First-principles data

Al on Ga's site near the interface of pseudomorphic Al0.25Ga0.75N on GaN(0001), 4.2 Å into the GaN from interface 2, the N face, (000-1), of GaN against Al0.25Ga0.75N, at a site bonded to 4 N, Fermi level at the VBM of GaN, against fcc Al and α-Ga by HSE (remark: one site in one model; a hybrid's energy for a metal is a doubtful reference; not checked against measurements) -> formation energy (charge 0) -1.86 eV
S_O substitutional defect near the interface of amorphous Al2O3 on 1L MoS2, 1.4 Å into the amorphous Al2O3 from interface 1, at a site bonded to 3 Al, Fermi level at the VBM of monolayer MoS2, against orthorhombic S8 and O2 molecules by HSE06+D3(BJ) (remark: one site in one model; not converged with the cell's size; not checked against measurements) -> formation energy (charge 0) 3.04 eV
N on O's site near the interface of Al2O3 on Al0.25Ga0.75N(0001), 1.1 Å into the amorphous Al2O3 from interface 2, the N face, (000-1), of Al0.25Ga0.75N against Al2O3, at a site bonded to 3 Al, Fermi level at the VBM of Al0.25Ga0.75N, against N2 molecules and O2 molecules by r²SCAN (remark: one site in one model; not checked against measurements) -> formation energy (charge +1) 4.54 eV, formation energy (charge 0) 4.70 eV, formation energy (charge -1) 6.35 eV
HfO2/GaN(0001) interface with a nearby nitrogen vacancy, 1.5 Å into the GaN from interface 1, the Ga face, (0001), of GaN against HfO2, at a site bonded to 4 Ga, Fermi level at the VBM of GaN, against N2 molecules by HSE (remark: one site in one model; not checked against measurements) -> formation energy (charge 0) 3.89 eV, formation energy (charge -1) 6.53 eV
SiH3SiHSiH3 on δ-Ni2Si(100) in the b < a < c setting, Ni-terminated, precovered with PF3 (2.9 nm⁻²), cell cross-section 1.05 nm^2 by RPBE//rev-vdW-DF2 (remark: the same calculation in rev-vdW-DF2 missed its lab check on clean surfaces; the layer rearranges into a higher form than its reference, and a lower one may exist; an adsorbate has partly split) -> formation energy (against SiH4(g) and H2(g)) -1.11 eV
SiH3SiHSiH3 adsorbed on Si-terminated Mo3Si(110) precovered with 7.4 Br per nm², 1.35 nm² cell by RPBE//rev-vdW-DF2 (remark: the same calculation in rev-vdW-DF2 missed its lab check on clean surfaces; the layer rearranges into a higher form than its reference, and a lower one may exist) -> formation energy (against SiH4(g) and H2(g)) 2.34 eV
an N vacancy near the interface of Al2SiO5 on GaN(0001), 1.5 Å into the GaN from interface 1, the Ga face, (0001), of GaN against Al2SiO5, at a site bonded to 4 Ga, Fermi level at the VBM of GaN, against N2 molecules by r²SCAN (remark: one site in one model; the defect moves or rebonds away from this site; includes a wider rearrangement of the stack; not converged with the cell's size; not checked against measurements) -> formation energy (charge +3) -2.30 eV, formation energy (charge +2) -0.25 eV
O vacancy near the interface of amorphous HfO2 on single-layer MoS2, a-HfO2, distance to interface 2: 5.0 Å, site coordination: 3 Hf, E_F = E_VBM(ML MoS2), reference: O2 molecule by HSE06+D3(BJ) (remark: one site in one model; the defect moves or rebonds away from this site; not converged with the cell's size; a lower structure may be missing; not checked against measurements) -> formation energy (charge +2) -1.59 eV
interstitial O in amorphous In-Ga-Zn oxide (In:Ga:Zn = 3:1:1), at a site where it rests at charge 0 as a peroxide ion, with O bonded to Zn at 1.99 Å, In at 2.18 Å, and O bonded to In at 2.15 Å, In at 2.24 Å, In at 2.64 Å, Fermi level at the conduction band minimum, against ½O2 by HSE (remark: a learned potential made the glass; not checked against measurements, and a related check on crystals missed; one site in one model) -> formation energy (charge 0) 0.62 eV
HCO adsorbed on Ru(0001) precovered with 11.8 F per nm², 1.02 nm² cell by RPBE//rev-vdW-DF2 (remark: the same calculation in rev-vdW-DF2 missed its lab check on clean surfaces) -> formation energy (against CH4(g), H2O(g) and H2(g)) 3.06 eV
missing As atom near the Al2O3/GaAs(001) interface, As-terminated on the GaAs side, 9.4 Å into the GaAs from interface 1, the upper As-terminated (001) face of GaAs against Al2O3, at a site bonded to 4 Ga, Fermi level at the VBM of GaAs, against grey As by HISS (remark: one site in one model; the defect moves or rebonds away from this site; not converged with the cell's size; not checked against measurements) -> formation energy (charge -2) 6.62 eV, formation energy (charge -3) 7.38 eV
Ga vacancy near the pseudomorphic Al0.5Ga0.5N/GaN(0001) interface, GaN side of interface 1, 1.0 Å in, Ga-face GaN(0001) in contact with Al0.5Ga0.5N, bonded to 4 N, E_F at VBM of GaN, against α-Ga by r²SCAN (remark: one site in one model; the defect moves or rebonds away from this site; not checked against measurements) -> formation energy (charge +2) 7.56 eV
CH3N(ads) on RuAl(110) with Al/Ru termination by r2SCAN+rVV10//rev-vdW-DF2 (remark: the same calculation in rev-vdW-DF2 missed its lab check; the slab's lower magnetic state isn't used) -> formation energy (against CH4(g), NH3(g) and H2(g)) 0.19 eV
cyclo[C(CH2)CCCHCH(O)] adsorbed on Ir(100) by optB88-vdW//rev-vdW-DF2 (remark: the same calculation in rev-vdW-DF2 missed its lab check) -> formation energy (against CH4(g), H2O(g) and H2(g)) 6.53 eV
interstitial O in amorphous InGaZnO4 of low density (5.24 g/cm³), at a site where it rests at charge 0 as a peroxide ion, with O bonded to Ga at 1.91 Å, Ga at 1.95 Å, and O bonded to In at 2.17 Å, Fermi level at the conduction band minimum, against ½O2 by r²SCAN (remark: a learned potential made the glass; not checked against measurements, and a related check on crystals missed; one site in one model) -> formation energy (charge -2) -0.83 eV
Ge vacancy near the SiO2/strained Si0.75Ge0.25(001) interface (in-plane lattice parameter of Si), 4.7 Å into the Si0.75Ge0.25 from interface 2, site bonded to 1 Ge + 3 Si, E_F at the Si0.75Ge0.25 VBM, vs. Ge by r²SCAN (remark: one site in one model; the defect moves or rebonds away from this site; not converged with the cell's size; not checked against measurements) -> formation energy (charge -1) 3.56 eV